## SbTe5 (space group No. 10)
r²SCAN+rVV10 results
shear elastic modulus: 9 GPa
elastic modulus (E): 24 GPa

## Zr6FeSn2 (space group No. 189)
DFT-r2SCAN results
heat of formation: -0.38 eV/atom